First-principles data

compound & system & method & remark & optical permittivity along a & optical permittivity along b & optical permittivity along c \\
\hline
(100)-oriented TiO$_2$/SnO$_2$ superlattice in the rutile structure & 1 and 1 cation planes in turn, stress-free, space group Cmm2, the ideal rutile cell's axes & LDA & the same calculation in PBEsol on the r2SCAN+rVV10 structure missed its lab check & 5.32 & 5.32 & 6.32 \\
PrScO$_3$ with the perovskite structure & stress-free, space group Pnma, pseudocubic axes a ≤ b ≤ c & LDA & the same calculation in PBEsol on the r2SCAN+rVV10 structure missed its lab check & 4.85 & 5.08 & 5.08 \\
(101)-oriented TiO$_2$/GeO$_2$ superlattice in the rutile structure & 1 and 1 cation planes in turn, stress-free, space group P21/c, the ideal rutile cell's axes & PBEsol on r²SCAN+rVV10 geometries & this method missed its lab check & 5.92 & 5.93 & 6.72 \\
rutile TiO$_2$ supercell (16 formula units) containing 1 oxygen vacancy and 2 Al substituting for Ti & lowest arrangement found, (101) film at 0% biaxial strain, space group Cm, the ideal rutile cell's axes & PBEsol & the same calculation in PBEsol on the r2SCAN+rVV10 structure missed its lab check; functionals give different space groups; for one orientation of the dopants & 6.16 & 6.16 & 7.56 \\
perovskite SrTiO3 with 1 Sr for Ti and 1 O vacancy in 8 formula units & lowest arrangement found, stress-free, space group P1, pseudocubic axes a ≤ b ≤ c & PBEsol on r²SCAN+rVV10 geometries & this method missed its lab check & 5.38 & 5.35 & 5.23 \\
Ruddlesden-Popper-type Sr$_4$Ti$_3$O$_{10}$ & (001) film at +1% biaxial strain, space group Fmm2, the ideal Ruddlesden-Popper cell's axes a ≤ b & PBEsol on r²SCAN+rVV10 geometries & this method missed its lab check & 5.66 & 5.66 & 5.52 \\
8-formula-unit BaTiO$_3$ perovskite supercell with 4 Zr substituted for Ti & one quasi-random cell, stress-free, space group Cc, pseudocubic axes a ≤ b ≤ c & PBEsol on r²SCAN+rVV10 geometries & this method missed its lab check & 5.36 & 5.32 & 5.32 \\
rutile phase of TiO$_2$ & (101) film at -1% biaxial strain, space group P21/c, the ideal rutile cell's axes & LDA & the same calculation in PBEsol on the r2SCAN+rVV10 structure missed its lab check & 7.52 & 7.48 & 8.81 \\
CaTiO$_3$ with the perovskite structure & (001) film at +2% biaxial strain, space group Pmn21, pseudocubic axes a ≤ b & PBEsol on r²SCAN+rVV10 geometries & this method missed its lab check & 5.81 & 5.81 & 6.11 \\
(Y, Nb) co-doped SrTiO$_3$ perovskite (1 Y and 1 Nb on Ti sites per 4 f.u.) & lowest arrangement found, stress-free, space group P1, pseudocubic axes a ≤ b ≤ c & PBEsol & the same calculation in PBEsol on the r2SCAN+rVV10 structure missed its lab check & 5.03 & 5.04 & 5.04 \\
rock-salt MgO supercell with 3 of its 16 Mg atoms replaced by Be & lowest arrangement found, stress-free, space group Cm, pseudocubic axes a ≤ b ≤ c & PBEsol & the same calculation in PBEsol on the r2SCAN+rVV10 structure missed its lab check & 3.18 & 3.18 & 3.18 \\
8-formula-unit SrTiO$_3$ perovskite supercell with 4 Ca substituted for Sr & one quasi-random cell, (110) film clamped to the lattice of SrRuO3, space group P1, pseudocubic axes a ≤ b & PBEsol & the same calculation in PBEsol on the r2SCAN+rVV10 structure missed its lab check; functionals give different space groups; for one orientation of the dopants & 6.02 & 5.49 & 5.99 \\
rutile TiO2 with 1 Zn for Ti and 2 Sb for Ti in 8 formula units & lowest arrangement found, stress-free, space group Imm2, the ideal rutile cell's axes a ≤ b & PBEsol & the same calculation in PBEsol on the r2SCAN+rVV10 structure missed its lab check; its symmetry isn't settled; one mode may be slightly unstable & 5.93 & 5.93 & 6.64 \\
perovskite SrTiO3 with 1 La for Sr and 1 Al for Ti in 4 formula units & lowest arrangement found, (001) film clamped to the lattice of LaNiO3, space group P2, pseudocubic axes a ≤ b & PBEsol on r²SCAN+rVV10 geometries & this method missed its lab check; for one orientation of the dopants & 5.67 & 5.80 & 5.67 \\
(Al, Ta) co-doped CaTiO$_3$ perovskite (1 Al and 1 Ta on Ti sites per 8 f.u.) & lowest arrangement found, stress-free, space group P-1, pseudocubic axes a ≤ b ≤ c & PBEsol & the same calculation in PBEsol on the r2SCAN+rVV10 structure missed its lab check & 5.78 & 5.81 & 5.80 \\
BaSnO$_3$ with the perovskite structure & (001) film at +3% biaxial strain, space group Fmmm, pseudocubic axes a ≤ b & PBEsol & the same calculation in PBEsol on the r2SCAN+rVV10 structure missed its lab check; its symmetry isn't settled; the gap is narrow, which makes responses unsure & 5.39 & 5.42 & 5.28 \\
rutile TiO$_2$ with 1 Ti replaced by La and 1 O by F in a supercell of 8 formula units & lowest arrangement found, stress-free, space group P1, the ideal rutile cell's axes a ≤ b & PBEsol & the same calculation in PBEsol on the r2SCAN+rVV10 structure missed its lab check; the rutile cell is partly reconstructed & 5.43 & 5.40 & 6.25 \\
rutile TiO2 & (110) film clamped to the lattice of SnO2, space group Ima2, the ideal rutile cell's axes a ≤ b & PBEsol & the same calculation in PBEsol on the r2SCAN+rVV10 structure missed its lab check & 6.84 & 6.84 & 6.67 \\
8-formula-unit SrTiO$_3$ perovskite supercell with 4 Ba substituted for Sr & one quasi-random cell, (001) film at -1% biaxial strain, space group P42mc, pseudocubic axes a ≤ b & PBEsol & the same calculation in PBEsol on the r2SCAN+rVV10 structure missed its lab check; for one orientation of the dopants & 6.33 & 6.33 & 5.72 \\
rutile TiO$_2$ with 1 Ti replaced by Er and 1 by Ta in a supercell of 8 formula units & lowest arrangement found, stress-free, space group Cm, the ideal rutile cell's axes a ≤ b & LDA & the same calculation in PBEsol on the r2SCAN+rVV10 structure missed its lab check & 6.41 & 6.41 & 7.41 \\
periodic (001) heterostructure of alternating SrTiO$_3$ and BaZrO$_3$ perovskite layers & 2 and 2 cation planes in turn, stress-free, space group Pc, pseudocubic axes a ≤ b & PBEsol & the same calculation in PBEsol on the r2SCAN+rVV10 structure missed its lab check & 5.05 & 5.05 & 5.31 \\
a (001) superlattice of rutile TiO2 and SiO2 & 3 and 1 cation planes in turn, stress-free, space group Amm2, the ideal rutile cell's axes a ≤ b & LDA & the same calculation in PBEsol on the r2SCAN+rVV10 structure missed its lab check & 6.21 & 6.21 & 7.46 \\
anatase polymorph of TiO$_2$ with 1 O-site vacancy and substitution of 2 Ti by Al per 24 formula units & lowest arrangement found, stress-free, space group P2/m, the ideal anatase cell's axes a ≤ b & PBEsol on r²SCAN+rVV10 geometries & this method missed its lab check & 6.38 & 6.20 & 5.88 \\
perovskite PbSnO3 & stress-free, space group R3c, pseudocubic axes a ≤ b ≤ c & PBEsol on r²SCAN+rVV10 geometries & this method missed its lab check & 6.15 & 6.15 & 6.15 \\